DFT results

high-temperature tetragonal niobium oxide phosphate (+1.6% biaxial strain in the (100) plane, other dimensions held) was studied in HSE06, where its theoretical band gap equals 4.93 eV.
Within HSE06, tetragonal Ga2Se2Te [No. 109] (+0.5% uniaxial strain along [001]) is found to have a theoretical band gap of 2.65 eV.
rhombohedral SrCu2Ag3 [No. 160] was studied in HSE06, where its theoretical band gap equals 0.00 eV.
Within HSE06, LiAu2ZnAl [P3m1] is found to have a theoretical band gap of 0.00 eV.
Within WC, tetragonal IrSe2 (iridium diselenide) [No. 136] is found to have a theoretical band gap of 0.00 eV. Experimentally, IrSe2 (Pnma) has an optical gap of 1.0 eV (300 K, direct, approximate).
Within HSE06+D3(BJ), P2S3 [P-1] (on the lattice of As2S3) is found to have a theoretical band gap of 2.73 eV.
monoclinic Sr2In2O5 [No. 12] was studied in M06-SX, where its theoretical band gap equals 3.31 eV.
Within HSE06, B4 magnesium selenide (+2% biaxial strain in the (0001) plane) is found to have a theoretical band gap of 3.40 eV. Experimentally, unstrained MgSe (zincblende, F-43m) has a band gap of 4.0 eV.